Relaxed structures from a DFT study of these cases:
- Hf(NO3)4 adsorbed on a full inhibitor layer of acetic acid (bound by AcOH + OH* → C2H3O2* + H2O; 6.7 per nm²) on amorphous HfO2 with 6.7 OH per nm²
- the reaction Hf(NO3)4 → Hf(NO3)3* + NO3* at a full inhibitor layer of acetic acid (bound by AcOH + OH* → C2H3O2* + H2O; 6.7 per nm²) on amorphous HfO2 with 6.7 OH per nm²
- Hf(NO3)4 adsorbed on a full inhibitor layer of acetic acid (bound by AcOH + OH* → C2H3O2* + H2O; 6.7 per nm²), less one molecule per cell, on amorphous HfO2 with 6.7 OH per nm²
- the reaction O-H* + Hf(NO3)4 → O-Hf(NO3)3* + HNO3 at a full inhibitor layer of acetic acid (bound by AcOH + OH* → C2H3O2* + H2O; 6.7 per nm²), less one molecule per cell, on amorphous HfO2 with 6.7 OH per nm²
- the reaction [C2H3O2]* + Hf(NO3)4 → NO3* + [C2H3O2]Hf(NO3)3* at a full inhibitor layer of acetic acid (bound by AcOH + OH* → C2H3O2* + H2O; 6.7 per nm²), less one molecule per cell, on amorphous HfO2 with 6.7 OH per nm²
- the reaction Hf(NO3)4 → Hf(NO3)3* + NO3* at a full inhibitor layer of acetic acid (bound by AcOH + OH* → C2H3O2* + H2O; 6.7 per nm²), less one molecule per cell, on amorphous HfO2 with 6.7 OH per nm²

They can include metastable forms and reference structures, such as a clean host or a free molecule. Learned potentials proposed many of the starting structures, and made any amorphous part.

A slab (C14H28Hf29N4O82), relaxed in r2SCAN+rVV10 with the first 49 atoms held:
157
Lattice="11.0452 0 0 -0.3012 10.8186 0 0 0 32.5" pbc="T T F"
H 3.936 6.808 6
O 4.147 7.473 6.655
H 0.503 1.544 7.021
H 2.618 3.776 7.005
O 1.034 0.885 7.479
O 1.971 3.436 7.627
H 6.892 8.544 7.691
O 1.544 9.102 7.869
O 9.528 8.735 8.066
Hf 3.057 7.979 8.209
H 4.377 10.627 8.22
O 2.018 6.307 8.3
O 4.565 9.685 8.312
O 6.901 8.257 8.61
Hf -0.088 9.996 8.559
O 10.165 4.413 8.75
Hf 2.333 1.742 8.914
O 4.261 1.958 8.916
Hf 1.026 4.792 8.981
H 6.879 6.044 8.958
O 9.872 0.572 9.287
O 6.962 5.309 9.578
O 7.571 2.533 9.751
Hf 8.725 8.243 9.782
O 1.72 0.124 9.932
Hf 5.617 9.168 10.042
O 1.548 3.061 10.13
Hf 8.717 4.309 10.109
O 3.958 7.954 10.117
Hf 5.618 2.347 10.356
O 9.403 6.454 10.389
O 10.53 9.066 10.431
O 5.564 0.263 10.567
Hf 8.797 1.012 10.78
O 7.66 9.826 10.836
O 0.983 5.385 10.872
O 5.046 4.194 10.951
O 6.887 7.56 10.973
O 9.74 2.813 11.216
Hf 6.206 5.764 11.69
O 1.466 8.172 11.661
Hf 0.733 10.249 11.7
Hf -0.152 6.857 11.828
Hf 0.517 3.438 11.92
O 7.726 4.499 11.956
O 4.279 2.079 12.061
O 6.846 1.814 12.203
Hf 3.387 7.977 12.179
O 5.192 9.052 12.168
O 9.974 0.161 12.2
O 0.994 1.481 12.326
O 4.187 6.113 12.333
O 2.824 10.178 12.545
O 10.319 5.032 12.626
Hf 5.176 0.306 12.669
Hf 4.043 4 12.703
O 9.396 8.102 12.784
Hf 7.39 8.701 12.771
O 2.16 3.837 13.269
O 6.756 6.827 13.458
O 6.67 10.457 13.529
Hf 7.397 3.133 13.637
O 0.41 9.881 13.674
O 5.65 4.113 13.758
Hf 10.689 1.035 13.922
O 0.443 6.857 13.937
O 8.742 1.673 14.186
O 10.946 3.081 14.17
O 3.043 8.143 14.221
O 4.296 0.519 14.545
Hf 10.287 5.079 14.623
Hf 2.229 10.073 14.621
O 8.209 4.674 14.746
Hf 10.159 8.588 14.838
O 7.917 8.704 14.873
O 1.511 1.107 15.046
Hf 1.804 3.097 15.181
Hf 7.897 0.116 15.254
Hf 7.427 6.649 15.335
O 9.594 10.531 15.267
O 6.548 1.865 15.399
O 3.629 5.66 15.359
O 9.418 6.743 15.365
Hf 1.931 6.853 15.411
O 1.048 4.957 15.581
O 1.044 8.704 15.754
O 3.758 3.054 15.915
O 5.699 9.981 16.076
O 5.772 7.755 16.222
Hf 4.864 1.348 16.309
H 6.755 4.312 16.372
O 3.02 10.405 16.648
O 9.565 2.366 16.722
C 5.536 8.894 16.72
O 6.444 5.15 16.76
O 9.728 4.526 16.877
Hf 4.148 4.942 17.047
O 9.598 8.628 17.076
O 1.168 2.763 17.223
N 9.227 3.424 17.187
O 8.097 0.14 17.413
O 0.686 6.788 17.446
O 2.863 6.76 17.552
C 2.747 0.135 17.678
H 0.667 0.259 17.735
O 8.059 7.097 17.675
C 8.909 8.091 17.935
H 0.953 9.437 17.887
O 6.158 1.022 18.047
O 8.275 3.456 18.072
C 5.065 8.936 18.13
O 3.348 1.108 18.164
O 4.964 3.244 18.152
C 1.601 3.374 18.226
O 2.493 4.276 18.15
C 1.686 6.857 18.156
H 4.206 8.283 18.233
C 1.147 10.459 18.196
C 7.342 0.648 18.283
H 4.838 9.936 18.477
O 5.265 5.999 18.742
H 5.846 8.496 18.752
Hf 7.504 5.354 18.869
O 9.66 5.706 19.347
C 8.971 8.62 19.33
H 9.588 9.512 19.328
H 1.104 10.592 19.276
C 5.365 3.171 19.359
H -0.017 2.857 19.513
C 1.063 3.007 19.567
C 1.623 7.119 19.615
H 8.919 0.641 19.732
C 7.847 0.807 19.686
O 6.374 3.817 19.744
H 7.97 8.847 19.694
H 1.504 2.044 19.831
N 4.579 6.176 19.95
H 0.604 7.357 19.902
H 2.304 7.928 19.88
H 9.377 7.88 20.015
H 4.81 1.282 20.128
H 7.609 1.803 20.053
H 1.945 6.234 20.165
H 7.341 0.087 20.335
H 3.61 2.538 20.349
H 1.319 3.74 20.324
C 4.676 2.332 20.378
N 9.691 5.023 20.444
O 4.002 5.197 20.368
O 4.607 7.268 20.443
O 7.179 6.551 20.453
O 8.628 4.347 20.622
O 10.621 5.036 21.196
H 5.082 2.553 21.361
N 7.405 6.444 21.808
O 8.449 6.914 22.197
O 6.53 5.927 22.447

A slab (C14H28Hf28O70), relaxed in r2SCAN+rVV10 with the first 49 atoms held:
140
Lattice="11.0452 0 0 -0.3012 10.8186 0 0 0 30" pbc="T T F"
H 3.936 6.808 6
O 4.147 7.473 6.655
H 0.503 1.544 7.021
H 2.618 3.776 7.005
O 1.034 0.885 7.479
O 1.971 3.436 7.627
H 6.892 8.544 7.691
O 1.544 9.102 7.87
O 9.528 8.735 8.066
Hf 3.057 7.979 8.209
H 4.377 10.627 8.22
O 2.018 6.307 8.3
O 4.565 9.685 8.312
O 6.901 8.257 8.61
Hf -0.088 9.996 8.559
O 10.165 4.413 8.75
Hf 2.333 1.742 8.914
O 4.261 1.958 8.916
Hf 1.026 4.792 8.981
H 6.879 6.044 8.958
O 9.872 0.572 9.287
O 6.962 5.309 9.578
O 7.571 2.533 9.751
Hf 8.725 8.243 9.782
O 1.72 0.124 9.932
Hf 5.617 9.168 10.042
O 1.548 3.061 10.13
Hf 8.717 4.309 10.109
O 3.958 7.954 10.117
Hf 5.618 2.347 10.356
O 9.403 6.454 10.389
O 10.53 9.066 10.431
O 5.564 0.263 10.567
Hf 8.797 1.012 10.78
O 7.66 9.826 10.836
O 0.983 5.385 10.872
O 5.046 4.194 10.951
O 6.887 7.56 10.973
O 9.74 2.813 11.216
Hf 6.206 5.764 11.69
O 1.466 8.172 11.661
Hf 0.733 10.249 11.7
Hf -0.152 6.857 11.828
Hf 0.517 3.438 11.92
O 7.726 4.499 11.956
O 4.279 2.079 12.061
O 6.846 1.814 12.203
Hf 3.387 7.977 12.179
O 5.192 9.052 12.168
O 10.006 0.199 12.21
O 1.028 1.509 12.327
O 4.173 6.108 12.336
Hf 3.966 3.988 12.619
O 10.298 5.024 12.57
O 2.804 10.147 12.556
Hf 5.226 0.3 12.662
O 9.399 8.103 12.79
Hf 7.397 8.658 12.802
O 2.11 3.925 13.306
O 6.795 6.832 13.524
O 6.691 10.449 13.522
Hf 7.386 3.107 13.676
O 5.589 4.132 13.652
O 0.416 9.919 13.696
Hf 10.777 1.087 13.948
O 0.393 6.846 13.913
O 8.806 1.726 14.196
O -0.071 3.133 14.238
O 3.001 8.047 14.242
O 4.335 0.339 14.524
Hf 10.138 5.103 14.547
Hf 2.216 10.073 14.633
O 8.215 4.624 14.774
H 5.618 4.987 14.829
Hf 10.124 8.631 14.872
O 7.943 8.789 14.891
O 1.609 1.235 15.05
Hf 7.95 0.152 15.213
O 6.48 1.824 15.162
Hf 1.775 3.348 15.297
O 9.643 10.601 15.29
Hf 1.779 6.843 15.388
O 3.074 5.231 15.541
O 9.411 6.774 15.453
Hf 7.4 6.717 15.56
O 0.644 5.017 15.815
O 5.77 5.383 15.753
O 1.02 8.695 15.764
O 3.854 2.894 16.103
Hf 4.916 1.216 16.232
O 5.651 7.967 16.226
O 5.881 10.17 16.379
O 3.05 10.393 16.665
C 5.628 9.007 16.894
Hf 4.338 4.709 16.978
O 9.864 8.782 17.097
O 8.228 0.877 17.253
O 1.315 2.891 17.38
O 7.835 5.399 17.406
O 7.848 7.89 17.475
O 1.698 6.943 17.598
H 0.811 0.184 17.729
C 2.896 0.113 17.763
C 8.909 8.471 17.839
O 6.238 1.676 17.899
O 3.817 6.458 18.033
C 7.47 1.458 18.077
H 1.125 9.425 18.107
O 3.609 0.995 18.272
C 1.289 10.484 18.301
C 1.862 3.284 18.441
O 5.941 4.685 18.377
C 7.159 5.084 18.4
C 2.645 6.8 18.399
C 5.286 8.998 18.355
O 2.901 4.008 18.478
H 4.203 9.067 18.459
H 5.609 8.063 18.801
H 5.727 9.861 18.851
H 8.891 2.597 19.162
C 9.046 8.819 19.304
C 8.086 1.89 19.375
H 9.607 9.746 19.415
H 1.201 10.746 19.354
H 0.43 2.202 19.616
H 8.855 5.039 19.715
C 1.242 2.911 19.754
C 7.786 5.242 19.76
H 9.612 8.022 19.792
H 8.072 8.894 19.786
H 8.541 1.022 19.855
C 2.425 7.038 19.86
H 7.346 2.341 20.029
H 7.664 6.296 20.026
H 1.415 7.387 20.056
H 0.855 3.819 20.224
H 3.157 7.759 20.228
H 2.009 2.5 20.41
H 2.615 6.097 20.382
H 7.292 4.635 20.515

A slab (C14H28Hf29N4O82), relaxed in r2SCAN+rVV10 with the first 49 atoms held:
157
Lattice="11.0452 0 0 -0.3012 10.8186 0 0 0 32.5" pbc="T T F"
H 3.936 6.808 6
O 4.147 7.473 6.655
H 0.503 1.544 7.021
H 2.618 3.776 7.005
O 1.034 0.885 7.479
O 1.971 3.436 7.627
H 6.892 8.544 7.691
O 1.544 9.102 7.869
O 9.528 8.735 8.066
Hf 3.057 7.979 8.209
H 4.377 10.627 8.22
O 2.018 6.307 8.3
O 4.565 9.685 8.312
O 6.901 8.257 8.61
Hf -0.088 9.996 8.559
O 10.165 4.413 8.75
Hf 2.333 1.742 8.914
O 4.261 1.958 8.916
Hf 1.026 4.792 8.981
H 6.879 6.044 8.958
O 9.872 0.572 9.287
O 6.962 5.309 9.578
O 7.571 2.533 9.751
Hf 8.725 8.243 9.782
O 1.72 0.124 9.932
Hf 5.617 9.168 10.042
O 1.548 3.061 10.13
Hf 8.717 4.309 10.109
O 3.958 7.954 10.117
Hf 5.618 2.347 10.356
O 9.403 6.454 10.389
O 10.53 9.066 10.431
O 5.564 0.263 10.567
Hf 8.797 1.012 10.78
O 7.66 9.826 10.836
O 0.983 5.385 10.872
O 5.046 4.194 10.951
O 6.887 7.56 10.973
O 9.74 2.813 11.216
Hf 6.206 5.764 11.69
O 1.466 8.172 11.661
Hf 0.733 10.249 11.7
Hf -0.152 6.857 11.828
Hf 0.517 3.438 11.92
O 7.726 4.499 11.956
O 4.279 2.079 12.061
O 6.846 1.814 12.203
Hf 3.387 7.977 12.179
O 5.192 9.052 12.168
O 9.999 0.195 12.208
O 1.018 1.51 12.323
O 4.174 6.1 12.351
O 10.291 5.025 12.546
Hf 3.966 3.98 12.629
O 2.816 10.167 12.593
Hf 5.198 0.294 12.688
O 9.403 8.102 12.784
Hf 7.396 8.656 12.789
O 2.111 3.918 13.325
O 6.792 6.814 13.487
O 6.688 10.441 13.508
Hf 7.401 3.079 13.662
O 5.566 4.051 13.715
O 0.421 9.932 13.691
Hf 10.76 1.079 13.949
O 0.402 6.858 13.897
O 8.802 1.696 14.228
O 10.954 3.137 14.229
O 3.042 8.054 14.243
Hf 10.138 5.105 14.512
O 4.315 0.411 14.591
O 8.201 4.626 14.723
Hf 2.198 10.158 14.674
H 5.566 4.932 14.856
Hf 10.123 8.609 14.874
O 7.943 8.764 14.871
O 1.575 1.239 15.037
O 6.528 1.761 15.147
Hf 7.945 0.077 15.221
Hf 1.754 3.358 15.326
O 9.65 10.573 15.307
O 9.399 6.744 15.423
Hf 1.829 6.852 15.352
Hf 7.372 6.649 15.511
O 3.074 5.176 15.619
O 5.655 5.463 15.728
O 1.043 8.72 15.725
O 0.654 5.063 15.766
O 5.629 7.87 16.08
O 3.729 2.847 16.249
O 5.715 10.068 16.198
Hf 5.023 1.304 16.29
C 5.415 8.924 16.694
O 2.96 10.783 16.856
Hf 4.4 4.612 17.012
O 9.789 8.625 17.11
O 6.164 3.403 17.232
O 1.096 2.931 17.33
O 7.768 4.989 17.269
O 8.064 0.431 17.354
O 7.809 7.622 17.413
O 1.756 7.102 17.504
C 7.25 3.957 17.712
H 9.944 4.279 17.731
C 8.909 8.104 17.832
H 1.119 9.306 17.759
C 2.616 0.235 17.941
H 3.724 8.514 17.885
H 0.238 10.806 17.929
C 4.763 8.809 18.042
O 6.034 0.898 18.143
H 0.041 5.539 18.069
C 7.228 0.509 18.305
C 1.119 10.256 18.28
C 0.84 3.613 18.36
C 10.74 4.562 18.409
O 3.218 5.698 18.379
C 2.309 6.566 18.497
H 5.264 8.005 18.584
H 4.783 9.729 18.615
O 3.052 1.166 18.669
H 8.673 2.658 18.654
C 7.843 3.31 18.933
O 5.55 5.216 19.029
O 4.288 3.482 19.292
C 9.178 7.999 19.309
O 1.555 3.544 19.403
H 10.38 4.652 19.432
H 1.033 10.149 19.357
H 7.101 2.718 19.459
H 9.788 7.105 19.46
H 8.226 4.086 19.592
C 7.661 0.094 19.67
H 9.745 8.856 19.667
H 8.737 0.199 19.786
N 5.133 4.333 19.821
H 7.097 9.858 19.788
C 1.922 6.987 19.873
H 1.062 7.649 19.853
H 8.259 7.869 19.876
O 0.694 1.267 20.25
H 2.772 7.507 20.328
H 7.121 0.641 20.438
Hf 2.743 2.246 20.548
H 1.742 6.107 20.491
O 4.697 1.118 20.724
O 5.493 4.239 20.962
N 4.149 0.054 21.165
O 2.875 0.176 21.337
N 0.217 1.705 21.358
O 4.44 9.851 21.368
O 2.831 4.248 21.521
O 10.125 1.546 21.696
O 1.088 2.335 22.05
O 3.634 2.577 22.576
N 3.381 3.832 22.616
O 3.627 4.539 23.539

A slab (C14H28Hf29N4O82), relaxed in r2SCAN+rVV10 with the first 49 atoms held:
157
Lattice="11.0452 0 0 -0.3012 10.8186 0 0 0 32.5" pbc="T T F"
H 3.936 6.808 6
O 4.147 7.473 6.655
H 0.503 1.544 7.021
H 2.618 3.776 7.005
O 1.034 0.885 7.479
O 1.971 3.436 7.627
H 6.892 8.544 7.691
O 1.544 9.102 7.869
O 9.528 8.735 8.066
Hf 3.057 7.979 8.209
H 4.377 10.627 8.22
O 2.018 6.307 8.3
O 4.565 9.685 8.312
O 6.901 8.257 8.61
Hf -0.088 9.996 8.559
O 10.165 4.413 8.75
Hf 2.333 1.742 8.914
O 4.261 1.958 8.916
Hf 1.026 4.792 8.981
H 6.879 6.044 8.958
O 9.872 0.572 9.287
O 6.962 5.309 9.578
O 7.571 2.533 9.751
Hf 8.725 8.243 9.782
O 1.72 0.124 9.932
Hf 5.617 9.168 10.042
O 1.548 3.061 10.13
Hf 8.717 4.309 10.109
O 3.958 7.954 10.117
Hf 5.618 2.347 10.356
O 9.403 6.454 10.389
O 10.53 9.066 10.431
O 5.564 0.263 10.567
Hf 8.797 1.012 10.78
O 7.66 9.826 10.836
O 0.983 5.385 10.872
O 5.046 4.194 10.951
O 6.887 7.56 10.973
O 9.74 2.813 11.216
Hf 6.206 5.764 11.69
O 1.466 8.172 11.661
Hf 0.733 10.249 11.7
Hf -0.152 6.857 11.828
Hf 0.517 3.438 11.92
O 7.726 4.499 11.956
O 4.279 2.079 12.061
O 6.846 1.814 12.203
Hf 3.387 7.977 12.179
O 5.192 9.052 12.168
O 9.982 0.176 12.214
O 1 1.496 12.315
O 4.175 6.095 12.363
O 10.291 5.02 12.553
O 2.817 10.164 12.582
Hf 5.18 0.297 12.701
Hf 3.997 3.983 12.677
O 9.406 8.092 12.788
Hf 7.398 8.681 12.759
O 2.122 3.875 13.315
O 6.751 6.831 13.441
O 6.69 10.439 13.496
Hf 7.395 3.063 13.691
O 0.421 9.904 13.686
O 5.579 4.036 13.804
Hf 10.746 1.058 13.941
O 0.439 6.819 13.886
O 8.793 1.684 14.242
O 10.949 3.12 14.219
O 3.05 8.076 14.241
Hf 10.181 5.088 14.519
O 4.297 0.409 14.593
O 8.203 4.686 14.7
Hf 2.206 10.133 14.669
Hf 10.141 8.593 14.866
O 7.936 8.738 14.859
O 1.554 1.2 15.01
H 5.763 4.798 15.134
Hf 7.941 0.056 15.223
O 6.508 1.703 15.184
Hf 1.752 3.29 15.307
Hf 1.879 6.83 15.341
O 9.653 10.544 15.301
Hf 7.394 6.654 15.372
O 9.424 6.736 15.386
O 3.21 5.189 15.509
O 1.019 8.666 15.739
O 0.723 5.048 15.778
O 5.905 5.27 16.026
O 5.619 7.81 15.962
O 3.641 2.753 16.216
O 5.691 10.005 16.158
Hf 5.033 1.232 16.369
C 5.42 8.84 16.626
O 2.935 10.666 16.816
Hf 4.309 4.492 17.018
O 8.001 3.208 17.061
O 9.672 8.543 17.141
O 1.025 2.766 17.246
O 8.132 0.229 17.341
H 0.562 0.077 17.369
O 7.839 7.26 17.39
O 5.811 3.039 17.467
O 2.031 7.14 17.489
C 8.881 7.87 17.833
C 2.588 0.179 17.88
C 7.092 3.196 17.856
H 10.901 5.111 17.919
H 3.812 8.318 17.89
H 0.918 9.393 17.923
H 9.745 3.812 18.006
C 4.836 8.676 17.997
C 0.933 10.466 18.119
O 6.139 0.679 18.218
O 2.661 5.152 18.217
C 7.349 0.33 18.331
C 0.704 3.239 18.372
C 2.182 6.304 18.422
C 10.636 4.219 18.49
H 5.409 7.898 18.506
H 4.833 9.59 18.58
O 3.179 0.963 18.676
O 5.098 5.262 19.014
H 0.575 10.702 19.117
C 7.321 3.331 19.337
C 9.159 7.712 19.302
O 1.292 2.882 19.43
H 9.739 6.793 19.428
O 4.037 3.443 19.49
H 10.443 4.458 19.533
H 8.294 2.913 19.587
H 7.341 4.392 19.596
C 7.892 0.004 19.684
H 8.976 0.093 19.692
H 9.748 8.54 19.689
C 1.844 6.704 19.817
H 1.1 7.497 19.839
H 6.548 2.831 19.915
N 4.661 4.479 19.927
H 8.237 7.588 19.868
H 7.327 9.787 19.913
H 2.761 7.101 20.27
H 1.545 5.843 20.412
H 7.427 0.616 20.452
Hf 2.721 1.906 20.59
O 4.868 1.248 20.815
N 4.57 0.048 21.149
O 4.846 4.684 21.094
O 0.981 1.042 21.179
O 2.998 10.664 21.191
O 0.045 9.781 21.397
O 5.075 10.017 21.382
O 2.204 3.736 21.706
N 0.455 10.764 21.978
O 3.294 2.198 22.711
N 2.761 3.365 22.816
O 0.947 0.086 23.155
O 2.776 4.023 23.801

A slab (C14H28Hf29N4O82), relaxed in r2SCAN+rVV10 with the first 49 atoms held:
157
Lattice="11.0452 0 0 -0.3012 10.8186 0 0 0 32.5" pbc="T T F"
H 3.936 6.808 6
O 4.147 7.473 6.655
H 0.503 1.544 7.021
H 2.618 3.776 7.005
O 1.034 0.885 7.479
O 1.971 3.436 7.627
H 6.892 8.544 7.691
O 1.544 9.102 7.869
O 9.528 8.735 8.066
Hf 3.057 7.979 8.209
H 4.377 10.627 8.22
O 2.018 6.307 8.3
O 4.565 9.685 8.312
O 6.901 8.257 8.61
Hf -0.088 9.996 8.559
O 10.165 4.413 8.75
Hf 2.333 1.742 8.914
O 4.261 1.958 8.916
Hf 1.026 4.792 8.981
H 6.879 6.044 8.958
O 9.872 0.572 9.287
O 6.962 5.309 9.578
O 7.571 2.533 9.751
Hf 8.725 8.243 9.782
O 1.72 0.124 9.932
Hf 5.617 9.168 10.042
O 1.548 3.061 10.13
Hf 8.717 4.309 10.109
O 3.958 7.954 10.117
Hf 5.618 2.347 10.356
O 9.403 6.454 10.389
O 10.53 9.066 10.431
O 5.564 0.263 10.567
Hf 8.797 1.012 10.78
O 7.66 9.826 10.836
O 0.983 5.385 10.872
O 5.046 4.194 10.951
O 6.887 7.56 10.973
O 9.74 2.813 11.216
Hf 6.206 5.764 11.69
O 1.466 8.172 11.661
Hf 0.733 10.249 11.7
Hf -0.152 6.857 11.828
Hf 0.517 3.438 11.92
O 7.726 4.499 11.956
O 4.279 2.079 12.061
O 6.846 1.814 12.203
Hf 3.387 7.977 12.179
O 5.192 9.052 12.168
O 9.974 0.176 12.212
O 0.999 1.496 12.326
O 4.176 6.112 12.333
O 2.801 10.162 12.544
O 10.294 5.014 12.574
Hf 5.193 0.299 12.662
Hf 4.012 3.998 12.681
O 9.393 8.099 12.781
Hf 7.393 8.687 12.777
O 2.131 3.884 13.323
O 6.771 6.827 13.464
O 6.678 10.459 13.513
Hf 7.361 3.119 13.668
O 5.618 4.13 13.726
O 0.402 9.897 13.685
Hf 10.715 1.048 13.93
O 0.432 6.824 13.895
O 8.77 1.705 14.218
O 10.952 3.096 14.219
O 3.003 8.11 14.229
O 4.305 0.367 14.531
Hf 10.237 5.084 14.545
Hf 2.21 10.048 14.636
O 8.263 4.608 14.836
Hf 10.125 8.613 14.865
O 7.923 8.746 14.875
O 1.553 1.164 15.038
Hf 7.92 0.128 15.231
O 6.485 1.842 15.273
Hf 1.762 3.171 15.258
O 9.618 10.564 15.292
O 3.394 5.546 15.424
Hf 7.419 6.656 15.392
O 9.426 6.737 15.368
Hf 1.85 6.855 15.4
O 0.818 5.005 15.749
O 0.984 8.68 15.764
O 3.784 2.899 15.944
O 5.687 7.834 16.118
O 5.798 10.045 16.206
Hf 4.879 1.194 16.268
H 6.846 4.402 16.421
O 6.252 5.168 16.412
O 3.029 10.352 16.687
C 5.68 8.891 16.777
Hf 4.289 4.697 16.899
O 9.69 8.629 17.104
O 8.196 0.643 17.299
O 1.055 2.761 17.253
O 7.95 7.246 17.431
O 2.006 7.053 17.573
H 0.717 0.116 17.66
C 2.803 0.162 17.713
C 8.933 7.956 17.836
O 6.164 1.218 18.012
O 3.441 1.151 18.117
O 2.547 4.174 18.079
C 7.396 1.02 18.204
C 1.558 3.396 18.222
O 4.006 6.316 18.197
H 1.131 9.437 18.202
C 5.57 8.89 18.267
C 1.218 10.519 18.282
O 5.273 3.71 18.507
C 2.868 6.835 18.459
H 4.697 9.461 18.587
H 5.533 7.882 18.657
H 6.439 9.414 18.672
H 6.64 5.716 19.156
H 1.415 0.062 19.302
C 9.193 7.954 19.318
H -0.006 2.772 19.533
C 7.948 1.244 19.576
C 0.985 3.215 19.585
H 9.754 7.046 19.561
H 9.792 8.815 19.607
H 8.905 0.741 19.691
H 8.106 2.318 19.717
C 5.647 3.887 19.699
C 2.579 7.165 19.881
H 8.262 7.92 19.882
C 6.415 5.129 20.044
H 1.642 7.704 19.99
H 1.652 2.547 20.135
H 0.968 4.162 20.124
H 7.235 0.932 20.337
H 3.399 7.747 20.304
H 2.541 6.226 20.441
O 5.409 3.028 20.585
H 7.341 4.863 20.558
O 3.538 10.213 20.582
H 5.827 5.722 20.748
N 4.115 0.397 21.184
O 3.343 1.403 21.271
O 5.233 0.542 21.809
O 3.433 4.153 21.839
O 7.034 2.421 22.608
Hf 4.8 2.578 22.571
N 7.213 3.654 22.908
O 8.288 4.169 22.99
N 3.034 4.562 23.011
O 6.106 4.293 23.083
O 2.258 5.456 23.15
O 3.516 1.235 23.832
O 3.567 3.902 23.958
O 5.38 1.955 24.601
N 4.316 1.261 24.842
O 4.108 0.707 25.871

A slab (C14H28Hf29N4O82), relaxed in r2SCAN+rVV10 with the first 49 atoms held:
157
Lattice="11.0452 0 0 -0.3012 10.8186 0 0 0 32.5" pbc="T T F"
H 3.936 6.808 6
O 4.147 7.473 6.655
H 0.503 1.544 7.021
H 2.618 3.776 7.005
O 1.034 0.885 7.479
O 1.971 3.436 7.627
H 6.892 8.544 7.691
O 1.544 9.102 7.87
O 9.528 8.735 8.066
Hf 3.057 7.979 8.209
H 4.377 10.627 8.22
O 2.018 6.307 8.3
O 4.565 9.685 8.312
O 6.901 8.257 8.61
Hf -0.088 9.996 8.559
O 10.165 4.413 8.75
Hf 2.333 1.742 8.914
O 4.261 1.958 8.916
Hf 1.026 4.792 8.981
H 6.879 6.044 8.958
O 9.872 0.572 9.287
O 6.962 5.309 9.578
O 7.571 2.533 9.751
Hf 8.725 8.243 9.782
O 1.72 0.124 9.932
Hf 5.617 9.168 10.042
O 1.548 3.061 10.13
Hf 8.717 4.309 10.109
O 3.958 7.954 10.117
Hf 5.618 2.347 10.356
O 9.403 6.454 10.389
O 10.53 9.066 10.431
O 5.564 0.263 10.567
Hf 8.797 1.012 10.78
O 7.66 9.826 10.836
O 0.983 5.385 10.872
O 5.046 4.194 10.951
O 6.887 7.56 10.973
O 9.74 2.813 11.216
Hf 6.206 5.764 11.69
O 1.466 8.172 11.661
Hf 0.733 10.249 11.7
Hf -0.152 6.857 11.828
Hf 0.517 3.438 11.92
O 7.726 4.499 11.956
O 4.279 2.079 12.061
O 6.846 1.814 12.203
Hf 3.387 7.977 12.179
O 5.192 9.052 12.168
O 9.974 0.177 12.214
O 0.998 1.494 12.323
O 4.177 6.112 12.335
O 2.802 10.161 12.547
O 10.293 5.014 12.574
Hf 5.195 0.299 12.663
Hf 4.013 3.999 12.68
O 9.394 8.1 12.781
Hf 7.394 8.688 12.775
O 2.13 3.883 13.317
O 6.769 6.828 13.465
O 6.679 10.46 13.513
Hf 7.363 3.116 13.667
O 5.618 4.126 13.727
O 0.404 9.899 13.686
Hf 10.722 1.051 13.931
O 0.432 6.823 13.895
O 8.774 1.707 14.218
O 10.957 3.099 14.22
O 3.006 8.104 14.232
O 4.312 0.362 14.535
Hf 10.23 5.083 14.544
Hf 2.211 10.053 14.638
O 8.258 4.607 14.838
Hf 10.125 8.614 14.865
O 7.923 8.748 14.876
O 1.564 1.173 15.032
Hf 7.924 0.129 15.23
O 6.488 1.84 15.273
Hf 1.77 3.191 15.258
O 9.622 10.565 15.292
O 3.361 5.497 15.415
Hf 7.416 6.658 15.392
O 9.423 6.739 15.363
Hf 1.847 6.854 15.395
O 0.804 5.008 15.755
O 0.983 8.68 15.763
O 3.785 2.885 15.964
O 5.686 7.836 16.12
O 5.806 10.047 16.216
Hf 4.886 1.188 16.274
H 6.834 4.392 16.376
O 6.246 5.164 16.409
O 3.031 10.351 16.688
C 5.686 8.891 16.784
Hf 4.286 4.69 16.903
O 9.692 8.624 17.108
O 8.211 0.65 17.294
O 1.06 2.759 17.252
O 7.951 7.242 17.428
O 2.009 7.058 17.566
H 0.725 0.15 17.677
C 2.809 0.155 17.721
C 8.935 7.948 17.838
O 6.184 1.233 18.015
O 3.457 1.134 18.135
O 2.541 4.18 18.084
C 7.419 1.048 18.198
C 1.565 3.386 18.225
O 4.014 6.326 18.176
H 1.111 9.441 18.17
C 5.583 8.889 18.273
C 1.22 10.518 18.282
C 2.878 6.848 18.447
O 5.246 3.703 18.523
H 4.705 9.451 18.598
H 5.56 7.881 18.664
H 6.446 9.426 18.673
H 6.787 5.61 19.065
H 1.427 0.032 19.313
C 9.192 7.934 19.32
C 7.993 1.315 19.554
H 8.226 2.383 19.621
H 0.053 2.664 19.551
C 1.008 3.182 19.592
H 9.704 7 19.568
H 9.828 8.766 19.613
H 8.921 0.764 19.69
C 5.69 3.872 19.69
C 2.605 7.191 19.868
H 8.256 7.945 19.878
C 6.51 5.094 19.983
H 1.662 7.718 19.983
H 0.911 4.137 20.109
H 1.723 2.574 20.153
H 7.272 1.091 20.336
H 3.421 7.792 20.269
H 2.592 6.262 20.443
O 5.464 3.022 20.591
H 7.395 4.836 20.563
H 5.913 5.759 20.612
O 3.514 10.243 20.566
N 4.121 0.414 21.172
O 3.297 1.365 21.422
O 5.289 0.616 21.644
O 3.609 4.354 21.879
Hf 4.784 2.613 22.56
N 2.555 4.135 22.612
O 1.585 4.831 22.564
O 6.931 2.319 22.926
O 6.191 4.335 22.884
N 7.222 3.579 22.971
O 8.341 3.988 23.044
O 2.68 3.11 23.348
O 4.372 1.064 24.073
O 4.954 3.013 24.742
N 4.579 1.831 25.094
O 4.446 1.482 26.22
